First-principles data

1. Fe in Im-3m, No. 229, under (123)[11-1] shear, all other stress components relaxed: PBEsol magnetic moment (per 1-atom cell, at 17.5% shear strain) 2.19 μB, magnetic moment (per 1-atom cell, at 19.5% shear strain) 2.19 μB, magnetic moment (per 1-atom cell, at 21% shear strain) 2.2 μB, magnetic moment (per 1-atom cell, at 21.9% shear strain) 2.2 μB, magnetic moment (per 1-atom cell, at 22.8% shear strain) 2.2 μB, magnetic moment (per 1-atom cell, at 24.5% shear strain) 2.21 μB